## monoclinic GaAlO₃, magnesium dopant on a gallium site, doped with 25% magnesium
PW91 results
remark: doubtful
total spin magnetic moment of the cell: 0.000 Bohr magnetons
largest atomic spin magnetic moment: 0.000 Bohr magnetons

## Li2TaNbO6 in R3, Mo substituting for Ta, 1 in 4
WC results
total spin magnetic moment of the cell: 0.994 Bohr magnetons
largest atomic spin magnetic moment: 0.570 Bohr magnetons

## In₃Al₆CN₈ in P1, distant pair
DFT (PBE) results
total spin magnetic moment of the cell: 2 Bohr magnetons
largest atomic spin magnetic moment: 0.298 Bohr magnetons

## KNaSe in F-43m, phosphorus dopant on a selenium site, 1 in every 8 substituted
r²SCAN+D3(BJ) results
total spin magnetic moment of the cell: 1 Bohr magnetons
largest atomic spin magnetic moment: 0.613 Bohr magnetons

## Mg₃S₂Se in P3m1, phosphorus dopant on a sulfur site (site 2 of 2), 1 in every 8 substituted
DFT (r2SCAN) results
total spin magnetic moment of the cell: 0.997 Bohr magnetons
largest atomic spin magnetic moment: 0.320 Bohr magnetons

## TiBr4 in C2/c, S substituting for Br (1-fold site), 12.5% S
DFT (r2SCAN) results
total spin magnetic moment of the cell: 1 Bohr magnetons
largest atomic spin magnetic moment: 0.305 Bohr magnetons

## MnPS3 in C2/m, Mg substituting for Mn, 1 in 6
DFT (LDA) results
total spin magnetic moment of the cell: 5 Bohr magnetons
largest atomic spin magnetic moment: 4.550 Bohr magnetons

## ordered MoS₀.₅Se₁.₅ in P3m1, neutral molybdenum vacancy (next to 3 S and 3 Se), 24-atom host supercell
DFT (PBEsol) results
total spin magnetic moment of the cell: 0.000 Bohr magnetons
largest atomic spin magnetic moment: 0.000 Bohr magnetons

## InAlAsP in Pmm2, neutral phosphorus vacancy, 32-atom host supercell
DFT (PBEsol) results
remark: doubtful
total spin magnetic moment of the cell: 0.481 Bohr magnetons
largest atomic spin magnetic moment: 0.042 Bohr magnetons

## SiGe5N8 in Pm, neutral N vacancy (site 4 of 8), 28-atom cell
DFT (PBEsol) results
remark: doubtful: the moment doesn't fit the electron count, so bands are partly filled on this k-mesh
total spin magnetic moment of the cell: 0.510 Bohr magnetons
largest atomic spin magnetic moment: 0.078 Bohr magnetons

## 8H-carborundum, phosphorus dopant on a carbon site (site 2 of 4), doped with 3.12% phosphorus
hybrid DFT (HSE06) results
remark: doubtful
total spin magnetic moment of the cell: 0.500 Bohr magnetons
largest atomic spin magnetic moment: 0.004 Bohr magnetons

## hexagonal trisodium phosphide in P6₃/mmc, selenium dopant on a phosphorus site, 1 in every 6 substituted
DFT (PBE) results
remark: doubtful
total spin magnetic moment of the cell: 0.110 Bohr magnetons
largest atomic spin magnetic moment: 0.003 Bohr magnetons

## Si₆CN₇ in P3, distant pair
DFT (PBEsol) results
remark: doubtful: the moment doesn't fit the electron count, so bands are partly filled on this k-mesh
total spin magnetic moment of the cell: 1.5 Bohr magnetons
largest atomic spin magnetic moment: 0.356 Bohr magnetons

## cubic aluminium arsenide, neutral aluminum-on-arsenic antisite, 32-atom host supercell
DFT (PBE) results
total spin magnetic moment of the cell: 1.99 Bohr magnetons
largest atomic spin magnetic moment: 0.239 Bohr magnetons

## ferroelectric lithium metatantalate, neutral lithium-on-tantalum antisite, 40-atom host supercell
DFT (PBEsol) results
total spin magnetic moment of the cell: 0.032 Bohr magnetons
largest atomic spin magnetic moment: 0.002 Bohr magnetons

## LiCr3O8 in Pnnm, neutral O interstitial, 48-atom cell
DFT (PBEsol) results
remark: not the ground state
total spin magnetic moment of the cell: 12 Bohr magnetons
largest atomic spin magnetic moment: 2.078 Bohr magnetons

## ordered AlSe₀.₇₅S₀.₂₅ in Cm, neutral aluminum-on-sulfur antisite, 32-atom host supercell
rev-vdW-DF2 results
total spin magnetic moment of the cell: 0.998 Bohr magnetons
largest atomic spin magnetic moment: 0.059 Bohr magnetons

## HfZrTi2O8 in P2, neutral Cu interstitial, 36-atom cell
PBEsol+U results
remark: doubtful
total spin magnetic moment of the cell: 0.005 Bohr magnetons
largest atomic spin magnetic moment: 0.002 Bohr magnetons

## α-potassium acid fluoride in I4/mcm, oxygen dopant on a fluorine site, 1 in every 16 substituted
DFT (PBEsol) results
total spin magnetic moment of the cell: 1 Bohr magnetons
largest atomic spin magnetic moment: 0.368 Bohr magnetons

## HfTiO4 in Pmma, N substituting for O (next to 3 Hf), 12.5% N
DFT (PBE) results
total spin magnetic moment of the cell: 1 Bohr magnetons
largest atomic spin magnetic moment: 0.625 Bohr magnetons

## chalcopyrite ZnSiAs2 in I-42d, neutral As vacancy, 32-atom cell
DFT (PBEsol) results
remark: doubtful: the moment doesn't fit the electron count, so bands are partly filled on this k-mesh
total spin magnetic moment of the cell: 0.848 Bohr magnetons
largest atomic spin magnetic moment: 0.088 Bohr magnetons

## GaAl3B2N6 in Cm, neutral Al vacancy (site 2 of 3), 36-atom cell
PW91 results
total spin magnetic moment of the cell: 3 Bohr magnetons
largest atomic spin magnetic moment: 0.271 Bohr magnetons

## In₂ScAlO₆ in P-6m2, neutral scandium vacancy, 40-atom host supercell
DFT (PBEsol) results
total spin magnetic moment of the cell: 3 Bohr magnetons
largest atomic spin magnetic moment: 0.485 Bohr magnetons

## Al5PAs4 in Cm, neutral As vacancy (site 1 of 4), 30-atom cell
DFT (LDA) results
remark: doubtful
total spin magnetic moment of the cell: 0.317 Bohr magnetons
largest atomic spin magnetic moment: 0.026 Bohr magnetons